{"compound": "NaC4N3", "space_group": "P-1, no. 2", "system": "B replacing C (BC) (site 2 of 4), doped with 3.12% boron", "method": "DFT-PBEsol", "M_tot per cell [μB]": 1, "largest local magnetic moment (spin contribution) [μB]": 0.161}
{"compound": "zinc oxide ZnO", "space_group": "F-43m, no. 216", "system": "Mn replacing Zn (MnZn), sublattice concentration 1/27", "method": "DFT-PBEsol", "M_tot per cell [μB]": 4.926, "largest local magnetic moment (spin contribution) [μB]": 3.927}
{"compound": "copper nickel tin oxide Cu2NiSnO4", "space_group": "P2/m, no. 10", "system": "Zn replacing Cu (ZnCu) (site 1 of 2), sublattice concentration 1/8", "method": "DFT-r2SCAN", "remark": "doubtful: the moment doesn't fit the electron count, so bands are partly filled on this k-mesh", "M_tot per cell [μB]": 7.834, "largest local magnetic moment (spin contribution) [μB]": 1.658}
{"compound": "ordered Ba0.5Sr0.5Te", "space_group": "P4/mmm, no. 123", "system": "neutral Te vacancy (VTe) (next to 2 Ba and 4 Sr), 32 atoms per supercell", "method": "Hartree-Fock", "M_tot per cell [μB]": 0.000, "largest local magnetic moment (spin contribution) [μB]": 0.000}